ωB97M-V//r2SCAN+rVV10 run on EtOH adsorbed on amorphous Al2O3 with 7.2 OH per nm², coverage 0.90 × 10¹⁴ cm⁻², molecular state (remark: not checked against measurements; one small patch, and a learned potential made the glass; the surface is metastable, as it has a lower form) finished: energy of adsorption, negative when adsorption is favorable = -1.18 eV
ωB97X-D3(BJ) run on the gas-phase ligand exchange RhH(CO)4 + SiH2Cl2 → RhCl(CO)4 + SiH3Cl finished: ΔrS(298 K, 1 bar) = -0.3 J/(mol K), change in zero-point energy on reaction = -3.0 kJ mol⁻¹
RPBE+D4 run on diffusion of the Si self-interstitial along the coincidence interface of tetragonal MoSi2(110) with two sheets of graphene, graphene strained by 2.1% and 1.8% to fit a 4:13 surface-cell match at 13.9° rotation (remark: the same calculation in r2SCAN missed its lab check; an idealized interface; its dispersion energy is unsure) finished: E_segr vs the same defect in bulk MoSi2 (<0 = bound) = -4.51 eV
B2GP-PLYP-D3(BJ)//ωB97X-D3(BJ) run on the gas-phase dissociative electron attachment e⁻ + GaCl2(OtBu) → GaCl2 + OtBu⁻ (remark: not checked against measurements) finished: thermochemical onset at 0 K = 2.05 eV
r2SCAN-D4//ωB97X-D3(BJ) run on gaseous SiHI, name: iodosilylene (remark: this method's mean absolute error is over its lab check's limit) finished: vertical ionization energy = 8.75 eV
HSE06 run on 2H-WSe2 in P63/mmc, B on W's site finished: shortest B–Se bond length, q = 0 = 2.03 Å, B displacement from the ideal lattice site, charge state 0 = 0.90 Å, shortest B–Se bond length, q = -1 = 2.04 Å, B displacement from the ideal lattice site, charge state -1 = 0.87 Å, shortest B–Se bond length, q = -2 = 2.02 Å, B displacement from the ideal lattice site, charge state -2 = 0.84 Å
HSE06 run on tetragonal HfO2 (P42/nmc) with Zr on 50% of cation sites in a layer-by-layer filling of adjacent cation planes normal to the polar phase's c axis, Hf16Zr16O64 supercell, cell shape and volume relaxed to zero stress finished: calculated band-gap energy (counting any defect levels) = 5.96 eV
transition-state theory on optB88-vdW//r2SCAN+rVV10 run on W(110) (clean surface), reaction [C2H6N]* + HfCpCl3 → Cl* + [C2H6N]Hf(C5H5)Cl2 (HfCpCl3 = trichloro(cyclopentadienyl)hafnium) at a full inhibitor layer of bis(dimethylamino)dimethylsilane (bound by SiMe2(NMe2)2 → SiC4H12N* + C2H6N*; 1.3 per nm²), supercell area 1.48 nm², p_gas = 10 Pa (remark: not checked against measurements; a higher saddle may lie on the way; from a constrained structure, not a true saddle; the separated products may be too high; the top may be a constrained point on the way into the layer; with estimated vibrations) finished: log10 of the site-normalised net rate (s⁻¹) at 150 °C, parallel reactions not considered = -17.4, log10 of the site-normalised net rate (s⁻¹) at 250 °C, parallel reactions not considered = -14.4, log10 of the site-normalised net rate (s⁻¹) at 350 °C, parallel reactions not considered = -12.4
r2SCAN+rVV10 run on OSG (SiCOH) with one methyl group per three Si atoms (modeled as Si30C10O55H30), reaction Si-O + H2 → Si-H + H-O of one molecule with one Si-O bond, for one 1.63 Å Si–O bond chosen for its low-energy transition state, attacked Si coordinated by 4 O, leaving O by 2 Si, Si–O–Si angle 126° (remark: barely checked against measurements; the glass is a bond-switching model; probably about 0.2 eV too low, to judge by coupled cluster on molecules) finished: ΔE‡ (relative to the separated gas molecule and glass) = 2.16 eV, Ea (from the molecule's lowest state next to the bond) = 2.26 eV
transition-state theory on optB88-vdW//r2SCAN+rVV10 run on non-crystalline Ta2O5 with 4.7 surface OH groups per square nanometer, tricarbonyl(1,3-cyclohexadiene)ruthenium adsorbed, supercell area of 1.27 nm² (remark: not checked against measurements; one patch of a glass that a learned potential made; the slab has a lower form) finished: Arrhenius activation energy Ea,des for desorption of the intact molecule, T = 250 °C = 1.14 eV, 150 °C rate constant for desorption as the intact molecule, as log10(k/s⁻¹) = 4.7, 250 °C rate constant for desorption as the intact molecule, as log10(k/s⁻¹) = 7.3, 350 °C rate constant for desorption as the intact molecule, as log10(k/s⁻¹) = 9.1, 450 °C rate constant for desorption as the intact molecule, as log10(k/s⁻¹) = 10.3
r2SCAN run on Rh in Fm-3m, slip by 1/6[11-2] on (111), beside an intrinsic fault, as in twinning finished: length of the slip vector, b = 1.552 Å
ωB97M-V/SMD//B3LYP-D4 run on aqueous-phase Ge–H scission of GeH3-H by the OH⁻ ion, extra explicit waters: 3, etchant: 1 M, mechanism: direct (no adduct), path: alternative to the lowest found (remark: this method missed its lab check; ωB97M-V's barriers for Ge and SiGe are far above those from measured etch rates) finished: Gibbs free energy barrier at 25 °C (largest rise from the reactants or any preceding minimum) = 134.8 kJ mol⁻¹